Simulation summary

Calculations on WMo2O8 [C2/m] with GGA-PBEsol yield a mean distance from the W site to its 6 nearest neighbours of 1.933 Å.

Calculations on WPtSe4 [C2/m] with r2SCAN+rVV10 yield a mean distance from the W site to its 6 nearest neighbours of 2.538 Å.

With r2SCAN+rVV10, we obtain for WSn2PtS8 [P2/m] a mean distance from the W site to its 6 nearest neighbours of 2.429 Å.

With r2SCAN+rVV10, we obtain for WPtS4 [P2/m] a mean distance from the W site to its 6 nearest neighbours of 2.415 Å.

Calculations on HfW2N3 [P21/m] with GGA-PBEsol yield a mean distance from the W site to its 6 nearest neighbours of 2.194 Å.

With rev-vdW-DF2, we obtain for W2VS3Se3 [Cm] a mean distance from the W site to its 6 nearest neighbours of 2.493 Å.

With r2SCAN+rVV10, we obtain for Ti2WMoSe8 [Cm] a mean distance from the W site to its 6 nearest neighbours of 2.539 Å.

Calculations on La4WAs2Te [P2/m] with r²SCAN yield a mean distance from the W site to its 6 nearest neighbours of 3.061 Å.

Calculations on HfW3N4 [C2/m] with r²SCAN yield a mean distance from the W site to its 6 nearest neighbours of 2.199 Å.

With rVV10, we obtain for WSn2S4Se2 [C2/m] a mean distance from the W site to its 6 nearest neighbours of 2.508 Å.

Calculations on HfWSe4 [P2/m] with r2SCAN+rVV10 yield a mean distance from the W site to its 6 nearest neighbours of 2.569 Å.

With rev-vdW-DF2, we obtain for VWSe3Te [C2/m] a mean distance from the W site to its 6 nearest neighbours of 2.581 Å.

Calculations on SnWSe4 [P2/m] with rev-vdW-DF2 yield a mean distance from the W site to its 6 nearest neighbours of 2.555 Å.

Calculations on Nb2WTe6 [C2/m] with r2SCAN+D3(BJ) yield a mean distance from the W site to its 6 nearest neighbours of 2.805 Å.

Calculations on WSn3S4Se4 [Pm] with r2SCAN+rVV10 yield a mean distance from the W site to its 6 nearest neighbours of 2.499 Å.